Calculated properties

rhombohedral AgRhTe₂ (silver rhodium telluride) (R3m, no. 160) by r²SCAN → elastic shear modulus 23 GPa, Young modulus 63 GPa